Simulation summary

r2SCAN+D3(BJ) gives Sn3SiS4Se4 (P2/m) (on the lattice of Sn3GeS4Se4) a me* of 0.38 m₀.
HSE06 gives tetragonal CdK2O4Ti (I-4, #82) (sheared by +3.38% between the [001] and [110] axes) (remark: doubtful: it relaxed to a cell whose proportions differ from the given one's by over 8%) a me* of 0.65 m₀.
TM gives trigonal BiBr6CsSn (P312, #149) a me* of 0.66 m₀.
PBEsol predicts that monoclinic Cd5S2SeTe2 (Cm, #8) has a me* of 0.06 m₀.
SOGGA predicts that Sr2AgO2I (R-3m) (remark: doubtful) has a me* of 0.54 m₀.
LAK gives rhombohedral AlB2Ga2N5 (R3m, #160) (at a pressure of 6 GPa) a me* of 0.44 m₀.
rVV10 predicts that triclinic C10H10Br2N2 (P-1, #2) (at a pressure of 1 GPa) has a me* of 2.06 m₀.
r2SCAN predicts that hexagonal diamond Si (P63/mmc) (+2.25% shear strain between [11-20] and [0001]) (remark: doubtful) has a me* of 0.27 m₀. In the lab, unstrained Si (phase not stated) shows an electron mass of 0.19 m_e (light electrons (smaller of two masses)).